Computed values

Q: What does LDA give for SnGaPd2Sr (100) (P4/nmm) (6.9 Å thick)?
A: The work function is 3.52 eV.

Q: What does HSE06 give for a (10-10) film of YbZnPb (about 8 Å thick)?
A: The work function is 4.19 eV.

Task: estimate the PBEsol result for a (110) film of YPdNiIn (about 9 Å thick).
Answer: work function 3.47 eV

Task: estimate the optPBE-vdW result for a film with its surfaces parallel to the (101) planes of Al4AuPd (thickness ≈ 14 Å, indexed as {111} in the underlying cubic cell, In substituted for the outermost Al).
Answer: work function 4.06 eV

Q: What does MS1 give for a (110) film of Mg4In3Ga2 (about 8 Å thick (on the ordered crystal's own axes), with Al for the outermost In)?
A: The work function is 3.58 eV.

Q: What does r2SCAN give for a freestanding sheet of MnSbTe (remark: doubtful)?
A: The work function is 4.93 eV.

Task: estimate the PBEsol result for the (110) surface of GdCu (Pm-3m) (9.7 Å film).
Answer: work function 3.11 eV

Task: estimate the HSEsol result for NiSrGe2 (100) (Cmmm) (8.3 Å thick) (remark: doubtful: the cells may differ in a second way, such as a distortion that only some of them made, so their differences needn't come from the stated change).
Answer: work function 3.75 eV

Q: What does r2SCAN+D3(BJ) give for the neutral point defect Cu_Sn in a sheet of SnCu2Br6 (36-atom supercell)?
A: The work function is 6.16 eV.

Task: estimate the r2SCAN+SOC result for Pd2LaMg2 (100) (I4/mmm) (4.1 Å thick).
Answer: work function 3.40 eV

Q: What does HSE06 give for Mo11Ti (010) (Cmmm) (19.9 Å thick)?
A: The work function is 4.62 eV.

Task: estimate the HSE06 result for a film with its surfaces parallel to the (110) planes of MoWNbTa (thickness of about 9 Å, with substitution of the outermost Mo by Cu).
Answer: work function 4.43 eV

Q: What does r2SCAN give for PdCoZr4 (101) (P4/mcc) (6.2 Å thick)?
A: The work function is 3.58 eV.

Q: What does HSE06 give for Nb10Ta (100) (C2/m) (16.2 Å thick)?
A: The work function is 3.97 eV.

Q: What does r2SCAN+D3(BJ) give for a freestanding sheet of Sc2MgBr6 (C2/m) (2-layer-thick film)?
A: The work function is 3.64 eV.

Q: What does vdW-DF2 give for the (11-20) surface of Ni2CuAl4 (R3m) (6.9 Å film)?
A: The work function is 4.51 eV.

Q: What does PBEsol give for a (110) film of Sc2NiAl (about 9 Å thick, with Ga for the outermost Al)?
A: The work function is 3.65 eV.

Q: What does PBEsol give for the (101) surface of Hf3Zn2 (P4/mmm) (12.7 Å film)?
A: The work function is 4.06 eV.

Q: What does r2SCAN+SOC give for ZnCaBa (010) (C2/m) (8.9 Å thick)?
A: The work function is 2.47 eV.

Q: What does LDA give for ZnIr3Fe2 (101) (P4/mmm) (10.4 Å thick)?
A: The work function is 4.44 eV.

Q: What does HSE06 give for GaPdLa2 (110) (P4/mmm) (7.7 Å thick)?
A: The work function is 3.04 eV.

Q: What does AM05 give for Cu5Au4Ni (110) (P4/mmm) (8.2 Å thick)?
A: The work function is 4.83 eV.

Task: estimate the LDA result for AlGa3La (100) (I4mm) (6.7 Å thick).
Answer: work function 4.17 eV

Task: estimate the BEEF-vdW result for marcasite-type cobalt diselenide (010) (14.3 Å thick).
Answer: work function 5.41 eV

Task: estimate the HISS result for a (10-10) film of HfNbCSn (about 8 Å thick).
Answer: work function 3.87 eV

Task: estimate the PBEsol result for Pb2RuSrO6 (001) (P21/c) (12.4 Å thick).
Answer: work function 3.87 eV

Task: estimate the PBEsol result for the (10-10) surface of Zr2Ni4ZnAl (P-3m1) (10.5 Å film).
Answer: work function 3.82 eV

Task: estimate the r2SCAN+D3(BJ)+SOC result for AlAg (100) (P4/nmm) (5.7 Å thick).
Answer: work function 4.18 eV

Task: estimate the r2SCAN result for the (10-10) surface of LaAu2In (P63/mmc) (12.5 Å film).
Answer: work function 3.41 eV

Q: What does HSE06 give for GaZn2Rh (0001) (P63/mmc) (7.9 Å thick)?
A: The work function is 4.17 eV.

Q: What does r2SCAN give for the (001) surface of Nb5Se4 (I4/m) (6.8 Å film)?
A: The work function is 3.97 eV.

Task: estimate the PBEsol result for GaIrSc (100) (Pnma) (12.6 Å thick).
Answer: work function 3.20 eV